Computed values

With PBEsol, we obtain for the (100) surface plane of Hf<sub>5</sub>C<sub>4</sub>N in No. 12 (14.1 Å slab) a mean density of states in a window of roughly ±0.2 eV centred on E<sub>F</sub> of 0.341 states/eV per atom. With PBEsol, we obtain for the (010) surface plane of Pb<sub>3</sub>Sn<sub>2</sub>S<sub>2</sub>Te<sub>3</sub> in No. 8 (6.5 Å slab) a calculated VBM–CBM gap of 0.41 eV. With r²SCAN, we obtain for boron-site carbon (5-fold site) in Sr<sub>3</sub>Rh<sub>8</sub>B<sub>6</sub> in No. 69 (site fraction 1/12) a cell length a of 5.567 Å, a b lattice parameter of 9.983 Å, a unit-cell parameter c of 17.03 Å, an average distance from the dopant site to its 5 nearest neighbors of 2.117 Å and a change in cell volume per atom of -0.336 %. Calculations on the (010) surface plane of TiRu<sub>6</sub>Si<sub>5</sub> in No. 65 (12.4 Å slab) with HSE06 yield a calculated VBM–CBM gap of 0.00 eV. Calculations on a neutral interstitial hydrogen atom in Sr<sub>2</sub>Ag<sub>3</sub>In<sub>6</sub> in No. 157 (33-atom cell, chemical potentials of the pure elements) with r²SCAN yield a ΔE<sub>f</sub> of 0.36 eV. With HSE06, we obtain for a neutral tin-on-germanium antisite defect (site 5 of 6) in Sn<sub>5</sub>Ge<sub>6</sub>Si<sub>5</sub> in No. 1 (32-atom cell, chemical potentials of the pure elements) (remark: doubtful: it includes the strain energy of another functional's geometry) a ΔE<sub>f</sub> of 0.02 eV. Calculations on the (11-20) surface plane of La<sub>2</sub>Cu<sub>2</sub>GeSn in No. 187 (4.4 Å slab) with HSE06 (remark: doubtful) yield an ionization potential of 3.81 eV. Calculations on tantalum-site germanium in wolframite-type InTaO<sub>4</sub> (site fraction 1/4) with HSE06 (remark: doubtful: it includes the strain energy of another functional's geometry) yield a substitution energy of 7.54 eV. With r2SCAN+rVV10, we obtain for In substituting for Ge in Sr2Cu3Ga4Ge in P-4m2 (1 in 4) a mean density of states in a window of roughly ±0.4 eV centred on E<sub>F</sub> of 0.373 states/eV per atom. With HSE06, we obtain for the (100) surface plane of BaCa in No. 129 (14.0 Å slab) (remark: doubtful: it includes the strain energy of another functional's geometry) an E<sub>surf</sub> of 0.38 J/m2. Calculations on GaAl<sub>7</sub>As<sub>8</sub> in No. 25 with HSE06 yield a cell length a of 4.014 Å, a b lattice parameter of 8.028 Å, a unit-cell parameter c of 11.35 Å, a density of 3.895 g cm⁻³, an average nearest-neighbor distance ⟨d<sub>NN</sub>⟩ of 2.457 Å and an average nearest-neighbor distance around As (CN = 4) of 2.458 Å. Calculations on Cd2SiGeO6 in R3 with RPA@r2SCAN yield a formation energy of -1.96 eV per atom. With r²SCAN, we obtain for a neutral Al vacancy (4-fold site) in IrAl6Si2 in P31m (27-atom cell, from the pure elements) a ΔE<sub>f</sub> of 1.65 eV. Calculations on germanium-site indium in MgLu<sub>2</sub>Ge<sub>2</sub> in No. 127 (site fraction 1/12) with BEEF-vdW yield a mean density of states in a window of roughly ±0.4 eV centred on E<sub>F</sub> of 0.339 states/eV per atom. With r²SCAN, we obtain for MoPd<sub>2</sub> in No. 71 a mean density of states in a window of roughly ±0.4 eV centred on E<sub>F</sub> of 0.635 states/eV per atom. Calculations on a neutral interstitial hydrogen atom in CaF<sub>2</sub> in No. 189 (27-atom supercell, F-rich conditions) with SOGGA yield a ΔE<sub>f</sub> of 2.93 eV.